Simulation summary

- amorphous SiO2, one CO molecule, at one cell's lowest site, centred 3.2 Å from the nearest atom of the undisturbed glass, closest contact C to O 3.10 Å: r2SCAN+rVV10 (remark: not checked against measurements; a learned potential made the glass) solution energy (from the free gas, negative if bound) -0.37 eV, zero-point correction to the solution energy 0.03 eV
- hydroxylated monoclinic-phase ZrO<sub>2</sub> (-111), bridging OH site density 4.5 per nm², reaction O-H* + TiCl4 → O-TiCl3* + HCl (first ligand exchange), 1.33 nm² surface cell: rev-vdW-DF2//r2SCAN+rVV10 (remark: r2SCAN+rVV10 missed its lab check on barriers) activation barrier (from the adsorbed state) 0.71 eV, transition-state energy (relative to the separated reactants) -1.66 eV, reverse barrier (from the adsorbed products) 0.37 eV, overall barrier (largest rise from any state to a later one, desorption included) 0.75 eV
- one Cl atom replacing one O atom in amorphous In-Ga-Zn oxide (In:Ga:Zn atomic ratio 4:1:1), first shell of the O site before the defect is introduced: Zn at 1.96 Å, In at 2.09, 2.14 and 2.20 Å: HSE06 (remark: a learned potential made the glass; not checked against measurements; one site in one model; the ion has left its site, so it's more like an interstitial near a neutral vacancy; includes a lasting rearrangement of the glass) transition level below conduction band (+1/-1) -1.02 eV
- rutile TiO<sub>2</sub> codoped with 1 Zn_Ti and 2 Sb_Ti per 8 f.u., lowest-energy config. found, stress = 0, s.g. Imm2: HSE06 on r2SCAN+rVV10 geometries (remark: not checked against measurements) calculated band gap 3.66 eV
- MeSH adsorbed on Si(100)-(2×1), with one Cl on each dimer atom, intact molecule, surface coverage 0.85 nm^-2: RPBE-D3//r2SCAN+rVV10 (remark: not checked against measurements) adsorption energy (negative if bound) -0.22 eV
- zinc-blende ZnS, H in an interstitial position, most favourable atomic arrangement for each defect charge: DD-r2SCAN (remark: not checked against measurements) relaxation volume (charge +1, Fermi level at the valence band top) 13.7 Å³, relaxation volume (charge +1, Fermi level at the conduction band bottom) 23.6 Å³, slope of the formation energy with tensile biaxial strain in the (001) plane (charge +1, Fermi level at the valence band top) -55 meV/%, slope of the formation energy with tensile strain under uniaxial stress along [110] (charge +1, Fermi level at the valence band top, minimum over orientations) -37 meV/%, slope of the formation energy with tensile strain under uniaxial stress along [110] (charge +1, Fermi level at the valence band top, maximum over orientations) -19 meV/%
- gas-phase protolysis Ru(C2H5)Cp(CO)2 + HCl → RuCpCl(CO)2 + C2H6: ωB97M-V on a saddle from the learned potential OrbMol-v2 (remark: not checked against measurements; DFT didn't confirm this saddle) transition-state electronic energy relative to the separated reactants (singlet path, step 2 of 2) 51.5 kJ/mol
- PH3 adsorbed on amorphous Si2N2O with 1.7 NH2, 3.4 OH and 3.4 NH per nm², coverage 0.85 per nm², intact: RPBE-D3//r2SCAN+rVV10 (remark: not checked against measurements; one small patch, and a learned potential made the glass; the surface is metastable, as it has a lower form) adsorption energy (negative if bound) -0.31 eV